Computed values

PdPtTe2(001) surface (C2/m, monoclinic), 6.8 Å thick film; PBE; γ_surf: 0.52 J/m^2
Fe2Ni3Al5 (C2/m, monoclinic); PBEsol; cell parameter a: 12.46 Å; lattice parameter b: 3.960 Å; lattice parameter c: 4.939 Å; mass density: 6.062 g cm⁻³; ⟨dNN⟩: 2.437 Å; lattice parameter β (conventional cell): 108.2 deg
Sb2Se3 (Pnma), sheet, 1 layer; PBE+D3(BJ); ⟨dNN⟩: 2.718 Å; thickness between the outermost atoms: 6.291 Å; cell parameter a: 3.993 Å; lattice parameter b: 9.688 Å
PtNiSi2 (Pmc21, orthorhombic); PBEsol; theoretical VBM–CBM gap: 0.00 eV
fcc lithium metal(001) surface, 8.6 Å thick film; MEAM (force field); γ_surf: 0.41 J/m^2
Bi2Te3 (bismuth(III) telluride) (R-3m, rhombohedral), two-dimensional crystal, 2-layer; rev-vdW-DF2; ionization potential (IP): 5.24 eV [measured: Bi2Te3 (R-3m): ionisation energy 5.3 eV (photoemission threshold)]
SnO2 (stannic oxide), (110)-cut slab, t ≈ 7 Å, outermost Sn atoms replaced with Zr; PBE; ionization potential (IP): 5.89 eV
Sr2NF (R-3m), (11-20) surface, 5.7 Å film; PBE; ionization potential (IP): 2.44 eV
ordered Hf0.5Zr0.5TiMoN3 (Pm, monoclinic); r²SCAN; average distance from Zr to its 6 nearest neighbors: 2.221 Å; average distance from Hf to its 6 nearest neighbors: 2.187 Å
ordered MgBr1.5Cl0.5, two-dimensional crystal; PBEsol; theoretical VBM–CBM gap: 3.47 eV
zinc-blende AlAs (F-43m), (110) surface, 10.0 Å film; HSE06@PBE; theoretical minimum direct band gap: 1.950 eV [measured: bulk AlAs (F-43m): smallest direct gap 3.13 eV (Γ point)]
NiFe(11-20) surface (P-6m2, hexagonal), 7.4 Å thick film; PBEsol; average DOS within approximately ±0.2 eV of the Fermi level: 1.064 states/eV per atom; maximum spin magnetic moment on a single atom: 2.945 μ_B
NaCl-type potassium iodide(001) surface, 7.0 Å thick film; PBEsol; ⟨dNN⟩: 3.465 Å; geometric slab thickness excluding atomic radii: 3.614 Å; minimum distance between any two atoms: 3.465 Å
alpha-cristobalite germania(001) surface (P41212, tetragonal), 5.5 Å thick film; SCAN; ionization potential (IP): 8.50 eV
ordered Mg0.5Cd0.5Te(11-20) surface (R3m, rhombohedral), 4.6 Å thick film; PBE; ionization potential (IP): 5.68 eV
ordered Mg0.8Cd0.2Se(11-20) surface (R3m, rhombohedral), 6.4 Å thick film; PBE; E_vac − E_CBM: 3.60 eV
AuCu2Sn(110) surface (Cmcm, orthorhombic), 10.0 Å thick film; PBE; theoretical VBM–CBM gap: 0.00 eV
ordered GaTe0.5S0.5, two-dimensional crystal; LDA (remark: doubtful); E_vac − E_CBM: 4.53 eV
ZnI2 (P42/nmc), sheet, 3 layers; rVV10; E_vac − E_CBM: 3.86 eV
GaAl2N3 (Cm, monoclinic); LDA (remark: doubtful: it includes the strain energy of another functional's geometry); formation energy per atom: -1.44 eV/atom
MgCd2Te2S (Imm2, orthorhombic); r²SCAN; conduction-band effective mass: 0.15 m_e
TaVN2 (P-6, hexagonal); PBE; average DOS within approximately ±0.4 eV of the Fermi level: 0.229 states/eV per atom
Fe6AlAsN2 (I-42m, tetragonal); PBEsol (remark: doubtful: it includes the strain energy of another functional's geometry); formation energy per atom: -0.31 eV/atom
TiNiSi4(11-20) surface (R-3m, rhombohedral), 7.3 Å thick film; vdW-DF-cx; workfunction: 4.47 eV